Computed values

At the HSE06 level, the B-H pair (B_Si–H_i) in quartz (SiO2) (P3_221) (remark: B_Si–H_i(-2) is lower with its parts further apart; the host may rearrange around B_Si–H_i(-2)) shows a complex binding energy (Fermi level at the conduction band minimum, > 0 is attractive) of -1.22 eV. According to HSE06, the Ca-Li pair (Ca_Ga–Li_i) in gallium nitride GaN has a complex binding energy (Ca_Ga^× + Li_i^• → (Ca_Ga-Li_i)^•, > 0 is attractive) of 0.31 eV and a complex binding energy (Ca_Ga′ + Li_i^• → (Ca_Ga-Li_i)^×, > 0 is attractive) of 0.52 eV. At the HSE06 level, the Ga-Ga pair (Ga_Si–Ga_Si) in Si shows a complex binding energy (Ga_Si′ + Ga_Si′ + 2 h⁺ → (Ga_Si-Ga_Si)^×, > 0 is attractive) of 0.84 eV, a complex binding energy (Ga_Si′ + Ga_Si′ + h⁺ → (Ga_Si-Ga_Si)′, > 0 is attractive) of 0.29 eV and a complex binding energy (Ga_Si′ + Ga_Si′ → (Ga_Si-Ga_Si)′′, > 0 is attractive) of -0.60 eV. According to PBE0, Sc on Zr's site next to a vacancy of O in monoclinic ZrO2 (P21/c) has a complex binding energy (Sc_Zr^× + V_O^•• → (Sc_Zr-V_O)^••, > 0 is attractive) of 0.54 eV, a complex binding energy (Sc_Zr′ + V_O^•• → (Sc_Zr-V_O)^•, > 0 is attractive) of 0.79 eV, a complex binding energy (Sc_Zr′ + V_O^• → (Sc_Zr-V_O)^×, > 0 is attractive) of 0.44 eV and a complex binding energy (Sc_Zr′ + V_O^× → (Sc_Zr-V_O)′, > 0 is attractive) of 0.00 eV. According to r²SCAN, the Al-Sr pair (Al_Hf–Sr_Hf) in o-HfO2 (Pca2_1) (remark: the host may rearrange around Al_Hf–Sr_Hf(+3); the host may rearrange around Al_Hf(+1); the host may rearrange around Sr_Hf(+2)) has a complex binding energy (Al_Hf^• + Sr_Hf^•• → (Al_Hf-Sr_Hf)^•••, > 0 is attractive) of 0.64 eV. At the PBE0 level, W on Hf's site next to a vacancy of O in HfZrO4 (Pc) (an ordered alloy) shows a complex binding energy (W_Hf^•• + V_O^•• → (W_Hf-V_O)^••••, > 0 is attractive) of 0.18 eV, a complex binding energy (W_Hf^• + V_O^•• → (W_Hf-V_O)^•••, > 0 is attractive) of 0.25 eV, a complex binding energy (W_Hf^× + V_O^•• → (W_Hf-V_O)^••, > 0 is attractive) of 0.44 eV, a complex binding energy (W_Hf^× + V_O^• → (W_Hf-V_O)^•, > 0 is attractive) of 0.79 eV, a complex binding energy (W_Hf^× + V_O^× → (W_Hf-V_O)^×, > 0 is attractive) of 0.87 eV and a complex binding energy (W_Hf′′ + V_O^× → (W_Hf-V_O)′′, > 0 is attractive) of 1.52 eV. According to r²SCAN, In on Ga's site next to interstitial H in β-Ga2O3 (C2/m) has a complex binding energy (In_Ga^× + H_i^• → (In_Ga-H_i)^•, > 0 is attractive) of 0.05 eV. According to r²SCAN, the Y-O pair (Y_Al–O_i) in α-Al2O3 (R-3c) has a complex binding energy (Y_Al^• + O_i^• → (Y_Al-O_i)^••, > 0 is attractive) of 0.34 eV, a complex binding energy (Y_Al^× + O_i^• → (Y_Al-O_i)^•, > 0 is attractive) of 0.64 eV and a complex binding energy (Y_Al^× + O_i^× → (Y_Al-O_i)^×, > 0 is attractive) of 0.59 eV. At the HSE06 level, the S-C pair (S_C–C_i) in 4H-SiC (remark: S_C–C_i(+2) is lower with its parts further apart) shows a complex binding energy (S_C^•• + C_i^× → (S_C-C_i)^••, > 0 is attractive) of -0.64 eV. At the HSE06 level, F on O's site next to Na on Zn's site in wurtzite ZnO (P63mc) (remark: a level of Na_Zn may be missing) shows a complex binding energy (F_O^• + Na_Zn′ → (F_O-Na_Zn)^×, > 0 is attractive) of 0.95 eV.